Computed values

compound, symmetry, method, B_0 [GPa]
In2TeS, P3m1, r2SCAN+D3(BJ)-ATM, 25